Compound, Space group, System, Theory, Remark, Result
Al3B2P4As, "Cm, monoclinic", "(010)-oriented surface, 5.3 Å film", PBEsol+D3(BJ), -, calculated E_gap 0.00 eV
TaSn3S8, "C2/m, monoclinic", "two-dimensional (2D) nanosheet, 1 layer", optPBE-vdW, -, heat of formation -0.58 eV atom⁻¹
Ta5Ru3, P4/mmm, "(110) surface, 4.5 Å film", r²SCAN, doubtful, density of electronic states g(E) within roughly 0.2 eV on either side of the Fermi level 1.134 states/eV per atom
Y2IrSi, Amm2, "(010) surface, 6.2 Å film", r²SCAN, -, γ_surf 1.43 J/m^2